Q: What does r2SCAN+rVV10 give for O3 adsorbate on a hydroxylated monoclinic HfO2(001) surface with a bridging OH coverage of 7.6 per nm² (coverage 0.95 per nm², intact)?
A: The minimum O-Hf distance between adsorbate O and surface Hf is 2.33 Å, the d_min(H···O) for O-H···O hydrogen bonds donated by the surface is 2.16 Å and the largest O-O bond length change, adsorbed minus free molecule is 0.086 Å.